Simulation summary

## fluorite-type CoSi2 (Fm-3m)
isotropic Eliashberg theory in PBEsol results
isotropic Eliashberg T_c: 0.3 K
expt.: superconducting temperature = 1.4 K (zero magnetic field)